Calculations on AlBr6GeRb [P312] with PET-OMat-S (machine-learned potential) yield a wavenumber of the lowest-lying optical phonon at the Brillouin zone centre (negative if imaginary) of 18.76 cm-1.
Calculations on VSiC2 [R3m] with PET-MAD-S 1.6 (machine-learned potential) yield a wavenumber of the lowest-lying optical phonon at the Brillouin zone centre (negative if imaginary) of 206.3 cm-1.
Calculations on Cu2InSb [Pmmm] with SevenNet-l3i5 (machine-learned potential) (remark: doubtful: it relaxed to a cell whose proportions differ from the given one's by over 8%) yield a wavenumber of the lowest-lying optical phonon at the Brillouin zone centre (negative if imaginary) of -30.94 cm-1.
With PET-MAD-S 1.6 (machine-learned potential), we obtain for Y2CdCu [P4/mmm] a wavenumber of the lowest-lying optical phonon at the Brillouin zone centre (negative if imaginary) of 47.22 cm-1.
Calculations on ScIn5N6 [P3m1] with PET-MAD-S 1.6 (machine-learned potential) yield a wavenumber of the lowest-lying optical phonon at the Brillouin zone centre (negative if imaginary) of 48.78 cm-1, a mean κ_lat (T = 300 K) of 54.26 W/mK, a κ_ph(300 K) perpendicular to the c axis of 65.31 W/mK, a c-axis lattice thermal conductivity at 300 K of 32.17 W/mK and an average lattice thermal conductivity of the isotopically pure crystal at 300 K of 54.64 W/mK.
Calculations on Cu2GaZr [Fm-3m] with HSE06 yield a wavenumber of the lowest-lying optical phonon at the Brillouin zone centre (negative if imaginary) of 142.5 cm-1.
Calculations on Al2BGaSb4 [Pm] with PET-OMAD-S (machine-learned potential) yield a wavenumber of the lowest-lying optical phonon at the Brillouin zone centre (negative if imaginary) of 51.74 cm-1.
Calculations on AgAuGa4In2La2 [C2] ((001) biaxial strain, ε = +0.8%) with PBEsol yield a wavenumber of the lowest-lying optical phonon at the Brillouin zone centre (negative if imaginary) of 44.38 cm-1.
With HSE06, we obtain for MgScTiCSn [Pmmm] (+1.5% uniaxial strain along [010]) a wavenumber of the lowest-lying optical phonon at the Brillouin zone centre (negative if imaginary) of 123.0 cm-1.
Calculations on tetragonal F2HK with PBEsol yield a wavenumber of the lowest-lying optical phonon at the Brillouin zone centre (negative if imaginary) of 102.8 cm-1, a mean electronic dielectric constant ε_∞ of 1.940, a long-wavelength index of refraction (isotropic average) of 1.393 and a Δn (n_e − n_o) of -0.023. Experiment gives it a refractive index of 1.342 (single crystal, at 589 nm, along c).
Calculations on AgO3S [P21/m] with HSE06 (remark: doubtful: this method may have relaxed the cell to another structure than the given one) yield a wavenumber of the lowest-lying optical phonon at the Brillouin zone centre (negative if imaginary) of -453.6 cm-1.
With PBEsol, we obtain for MgZr6Al [P4/mmm] a wavenumber of the lowest-lying optical phonon at the Brillouin zone centre (negative if imaginary) of 112.6 cm-1.
With r2SCAN, we obtain for KO3Ta [Pm-3m] ((110) biaxial strain, ε = -1.5%) a wavenumber of the lowest-lying optical phonon at the Brillouin zone centre (negative if imaginary) of 34.95 cm-1.
Calculations on La3CoSn [Pm-3m] (-0.8% biaxial strain in the (111) plane) with PBEsol yield a wavenumber of the lowest-lying optical phonon at the Brillouin zone centre (negative if imaginary) of 60.55 cm-1.
Calculations on ordered In0.6Al0.4P0.6As0.4 [R3m] (at 1.5 gigapascals) with HSE06 yield a wavenumber of the lowest-lying optical phonon at the Brillouin zone centre (negative if imaginary) of 39.41 cm-1.
With LDA, we obtain for CaOS3Sb2 [Cm] a wavenumber of the lowest-lying optical phonon at the Brillouin zone centre (negative if imaginary) of -55.88 cm-1.
With PBEsol, we obtain for AgGaZr2 [P4/mmm] a wavenumber of the lowest-lying optical phonon at the Brillouin zone centre (negative if imaginary) of 107.8 cm-1.
Calculations on Al2In3N2P3 [R3m] with PBEsol yield a wavenumber of the lowest-lying optical phonon at the Brillouin zone centre (negative if imaginary) of 36.53 cm-1.
With r2SCAN, we obtain for Al4NSb3 [I-42m] (uniaxially strained by +4.5% along [110], zero transverse strain) a wavenumber of the lowest-lying optical phonon at the Brillouin zone centre (negative if imaginary) of 92.75 cm-1.
Calculations on LiNSr [P42/mmc] with PBEsol yield a wavenumber of the lowest-lying optical phonon at the Brillouin zone centre (negative if imaginary) of 118.7 cm-1.
Calculations on GeVCSn [Cc] (at 5 GPa) with r2SCAN yield a wavenumber of the lowest-lying optical phonon at the Brillouin zone centre (negative if imaginary) of 66.34 cm-1.
With PBEsol, we obtain for HfN4NbZr2 [P3m1] a wavenumber of the lowest-lying optical phonon at the Brillouin zone centre (negative if imaginary) of 102.6 cm-1, a phonon-limited basal-plane resistivity at 300 K of 78.44 micro-ohm cm, an e-ph resistivity at 300 K (I ∥ c) of 13.96 micro-ohm cm, an EPC constant λ of 0.492 and an electron mean free path λ (300 K) of 4.998 nm.
With HSE06, we obtain for YPdCdGe2 [I-4m2] a wavenumber of the lowest-lying optical phonon at the Brillouin zone centre (negative if imaginary) of 73.70 cm-1.
Calculations on AlTa8 [I4/mmm] ((001) biaxial strain, ε = +0.5%) with PBEsol yield a wavenumber of the lowest-lying optical phonon at the Brillouin zone centre (negative if imaginary) of 59.35 cm-1.
With PET-OMat-S (machine-learned potential), we obtain for ordered InAs0.4Sb0.6 [Imm2] ((001) biaxial strain, ε = -1.5%) a wavenumber of the lowest-lying optical phonon at the Brillouin zone centre (negative if imaginary) of 31.25 cm-1.
With r2SCAN, we obtain for SSnTe [I212121] a wavenumber of the lowest-lying optical phonon at the Brillouin zone centre (negative if imaginary) of 18.01 cm-1.
Calculations on antiperovskite Sc3InN [Pm-3m] (-1% uniaxial strain along [111]) with PET-MAD-S 1.6 (machine-learned potential) yield a wavenumber of the lowest-lying optical phonon at the Brillouin zone centre (negative if imaginary) of 149.2 cm-1.
Calculations on F6HgNa3 [R3] with PBEsol yield a wavenumber of the lowest-lying optical phonon at the Brillouin zone centre (negative if imaginary) of 52.43 cm-1.
Calculations on ordered In0.8Al0.2P [R3m] with GFN1-xTB (tight binding) yield a wavenumber of the lowest-lying optical phonon at the Brillouin zone centre (negative if imaginary) of 34.80 cm-1.
Calculations on ordered In0.2Ga0.6Al0.2P [R3m] with PBEsol yield a wavenumber of the lowest-lying optical phonon at the Brillouin zone centre (negative if imaginary) of 47.34 cm-1.
With PBEsol, we obtain for HfMoS8Sn2 [C2/m] (at 0.5 gigapascals) a wavenumber of the lowest-lying optical phonon at the Brillouin zone centre (negative if imaginary) of -57.95 cm-1.
Calculations on CdPb3S2Se2 [R3m] (+3.6% shear, axes [11-20] and [1-100]) with PET-MAD-S 1.6 (machine-learned potential) yield a wavenumber of the lowest-lying optical phonon at the Brillouin zone centre (negative if imaginary) of 32.70 cm-1.